* MgLaAu4Zn2 [R-3m], Mn substituting for Mg, 1 in 4: PBEsol substitutional energy 1.33 eV
* Fe4Co [P-3m1], (0001) surface, 19.2 Å film: PBEsol density of states N(E) averaged over approximately EF ± 0.2 eV 1.456 states/eV per atom
* CaYIr2Ga [Imm2]: r2SCAN cell volume per atom 20.2 A^3/atom
* Ti4InAg5Al6 [Fmmm]: r2SCAN theoretical density 6.313 g/cm^3, average nearest-neighbor distance 2.789 Å, cell parameter a 8.177 Å, b lattice parameter 8.307 Å, c 15.61 Å, average distance from Ag to its 12 nearest neighbors 2.869 Å
* Zr2PtGe [P21/m], (010) surface, 5.9 Å film: PET-OMat-S (machine-learned potential) γ_surf 1.64 J/m^2
* RhPt3Pd3 [R-3]: r2SCAN cell parameter a 7.308 Å, c 13.51 Å
* RbKNaSb [P-3m1]: PBEsol cell volume per atom 38.5 A^3/atom
* orthorhombic BaH4P2O8, neutral H vacancy defect (site 2 of 2), 60-atom simulation cell: PBEsol+D3(BJ) theoretical widest DOS gap near the Fermi level EF 5.066 eV, theoretical occupied-unoccupied gap 0.605 eV
* V9Cu [Cmmm]: HSE06 (remark: doubtful: it includes the strain energy of another functional's geometry) formation energy per atom 0.00 eV/atom
* Nb2WMo6(100) [C2/m], 6.1 Å slab: HSE06 WF 3.89 eV
* Zr2TiSi2(100) [P4/mbm], 6.8 Å slab: HSE06 theoretical E_gap 0.00 eV
* Sc2In3N5(11-20) [R3m], 5.2 Å slab: HSE06 theoretical Eg (direct) 1.603 eV